Calculations on Pd6AgSn [P4/mmm] with r2SCAN meta-GGA (remark: metallic, and in good metals electrons carry most of the heat) yield a bulk over shear modulus of 4.19, a longitudinal sound speed of 4.32 km/s, a transverse sound speed of 1.84 km/s, a mean sound speed of 2.08 km/s, a Debye temperature of 247 K and a minimum lattice thermal conductivity of 0.71 W/(m K). Calculations on Ga2GeO4 [Ama2] with r2SCAN meta-GGA yield a bulk over shear modulus of 1.94, a longitudinal sound speed of 4.44 km/s, a transverse sound speed of 2.45 km/s, a mean sound speed of 2.73 km/s, a Debye temperature of 332 K and a minimum lattice thermal conductivity of 0.87 W/(m K). With r2SCAN meta-GGA, we obtain for BaCu2CoSe4 [Ama2] (remark: metallic, and in good metals electrons carry most of the heat) a bulk over shear modulus of 3.05, a longitudinal sound speed of 3.53 km/s, a transverse sound speed of 1.68 km/s, a mean sound speed of 1.89 km/s, a Debye temperature of 194 K and a minimum lattice thermal conductivity of 0.45 W/(m K). With r2SCAN meta-GGA, we obtain for CoSn2 (cobalt distannide) [C2/m] (remark: metallic, and in good metals electrons carry most of the heat) a bulk over shear modulus of 1.94, a longitudinal sound speed of 3.54 km/s, a transverse sound speed of 1.96 km/s, a mean sound speed of 2.18 km/s, a Debye temperature of 238 K and a minimum lattice thermal conductivity of 0.56 W/(m K). With r2SCAN meta-GGA, we obtain for SrCa2V2O8 [R-3] a bulk over shear modulus of 2.31, a longitudinal sound speed of 6.33 km/s, a transverse sound speed of 3.32 km/s, a mean sound speed of 3.71 km/s, a Debye temperature of 469 K and a minimum lattice thermal conductivity of 1.3 W/(m K). Calculations on Na2PtC2 [P-3m1] with r2SCAN meta-GGA yield a bulk over shear modulus of 2.18, a longitudinal sound speed of 4.30 km/s, a transverse sound speed of 2.29 km/s, a mean sound speed of 2.56 km/s, a Debye temperature of 291 K and a minimum lattice thermal conductivity of 0.72 W/(m K). With r2SCAN+rVV10, we obtain for TlZnInCl4 [P21/m] a bulk over shear modulus of 3.32, a longitudinal sound speed of 2.36 km/s, a transverse sound speed of 1.10 km/s, a mean sound speed of 1.23 km/s, a Debye temperature of 121 K and a minimum lattice thermal conductivity of 0.28 W/(m K). Calculations on AgAl11O17 [Ama2] with r2SCAN meta-GGA yield a bulk over shear modulus of 2.46, a longitudinal sound speed of 8.29 km/s, a transverse sound speed of 4.25 km/s, a mean sound speed of 4.77 km/s, a Debye temperature of 647 K and a minimum lattice thermal conductivity of 1.9 W/(m K). With r2SCAN meta-GGA, we obtain for Mg2AgAu3 [P4/mmm] (remark: metallic, and in good metals electrons carry most of the heat) a bulk over shear modulus of 4.07, a longitudinal sound speed of 3.38 km/s, a transverse sound speed of 1.45 km/s, a mean sound speed of 1.64 km/s, a Debye temperature of 188 K and a minimum lattice thermal conductivity of 0.52 W/(m K). With r2SCAN meta-GGA, we obtain for Cu2HgSiSe3S [Cm] a bulk over shear modulus of 2.60, a longitudinal sound speed of 4.18 km/s, a transverse sound speed of 2.10 km/s, a mean sound speed of 2.36 km/s, a Debye temperature of 252 K and a minimum lattice thermal conductivity of 0.60 W/(m K). Calculations on (N2H5)4(P4O12) [P-1] with r2SCAN+rVV10 yield a bulk over shear modulus of 2.41, a longitudinal sound speed of 4.62 km/s, a transverse sound speed of 2.39 km/s, a mean sound speed of 2.68 km/s, a Debye temperature of 385 K and a minimum lattice thermal conductivity of 1.2 W/(m K). With r2SCAN meta-GGA, we obtain for RhPO4 (rhodium phosphate) [Imma] a bulk over shear modulus of 1.71, a longitudinal sound speed of 7.04 km/s, a transverse sound speed of 4.04 km/s, a mean sound speed of 4.48 km/s, a Debye temperature of 580 K and a minimum lattice thermal conductivity of 1.6 W/(m K). Calculations on NiIr2S4 [Fd-3m] with r2SCAN meta-GGA yield a bulk over shear modulus of 2.24, a longitudinal sound speed of 4.30 km/s, a transverse sound speed of 2.28 km/s, a mean sound speed of 2.55 km/s, a Debye temperature of 297 K and a minimum lattice thermal conductivity of 0.76 W/(m K). Calculations on Mn3SnC [Pm-3m] with r2SCAN meta-GGA (remark: metallic, and in good metals electrons carry most of the heat) yield a bulk over shear modulus of 1.53, a longitudinal sound speed of 4.95 km/s, a transverse sound speed of 2.93 km/s, a mean sound speed of 3.24 km/s, a Debye temperature of 403 K and a minimum lattice thermal conductivity of 1.1 W/(m K). Calculations on Mn2Co2NiPtGa2 [P-4m2] with r2SCAN meta-GGA (remark: metallic, and in good metals electrons carry most of the heat) yield a bulk over shear modulus of 2.12, a longitudinal sound speed of 5.34 km/s, a transverse sound speed of 2.87 km/s, a mean sound speed of 3.21 km/s, a Debye temperature of 410 K and a minimum lattice thermal conductivity of 1.1 W/(m K). With r2SCAN meta-GGA, we obtain for Sr3Al2ZrO8 [P-3m1] a bulk over shear modulus of 1.92, a longitudinal sound speed of 6.48 km/s, a transverse sound speed of 3.59 km/s, a mean sound speed of 4.00 km/s, a Debye temperature of 495 K and a minimum lattice thermal conductivity of 1.3 W/(m K).